Simulation summary

| formula | symmetry | functional | result |
|---|---|---|---|
| orthorhombic Ti5Ge | Cmmm, orthorhombic | DFT-r2SCAN | density 5.250 g/cm3; mean nearest-neighbor separation 2.754 Å; lattice parameter along the a axis 3.942 Å; lattice constant b 13.02 Å; lattice parameter c 3.846 Å; Ti-site bond distance averaged over the first neighbor shell 2.981 Å |
| Hf2SSe2Te | P3m1 | r²SCAN+rVV10 | density 7.233 g/cm3; mean nearest-neighbor separation 2.662 Å; lattice parameter along the a axis 3.769 Å; lattice parameter c 12.59 Å; Hf-site bond distance averaged over the first neighbor shell 2.631 Å |
| monoclinic ordered In0.5Ga2.5Te2 | Cm, monoclinic | DFT-r2SCAN | density 6.242 g/cm3; mean nearest-neighbor separation 2.896 Å; lattice parameter along the a axis 17.55 Å; lattice constant b 4.139 Å; lattice parameter c 7.202 Å; conventional unit cell angle β 97.89 degrees |
| Rb2CaZnF6 | Fm-3m | DFT-r2SCAN | density 4.142 g/cm3; mean nearest-neighbor separation 2.258 Å; lattice parameter along the a axis 8.555 Å; average distance from the Ca site to its 6 nearest neighbors 2.236 Å |